DFT results

NaAgAs in Cmcm, No. 63 by r²SCAN → calculated bandgap 0.00 eV
terbium iron garnet (Tb3Fe5O12) by r²SCAN+U (remark: 4f levels left out) → calculated bandgap 2.20 eV
K2HfO3 in C2/m, No. 12 by DD-r²SCANH with spin-orbit coupling → calculated bandgap 7.22 eV
Li4GeSe4 in I-42m, No. 121 by HSEsol → calculated bandgap 3.17 eV